DFT results

1. Pb3Se2Te in #12: DFT-PBE lattice parameter along the a axis 7.779 Å, cell parameter along the b axis 13.43 Å, c lattice constant 4.470 Å
2. NiAs-type PtBi in P63/mmc: DFT-PBEsol lattice parameter along the a axis 4.362 Å, c lattice constant 5.485 Å [experiment: a = 4.315, c = 5.49 Å (NiAs type, powder, 298 K, X-ray diffraction)]
3. TaMoS4 in P-6m2, As substituting for S (next to 3 Ta), 1 in 16: PBE+D3(BJ) lattice parameter along the a axis 3.219 Å, c lattice constant 12.11 Å, doped-site bond distance d_avg, averaged over the 3 nearest neighbours 2.639 Å, volume change per atom 0.259 %
4. Cu2Pt in #139: DFT-PBEsol lattice parameter along the a axis 2.756 Å, c lattice constant 9.963 Å, density 14.14 g/cm3, mean nearest-neighbour distance 2.516 Å, minimum nearest-neighbour distance 2.471 Å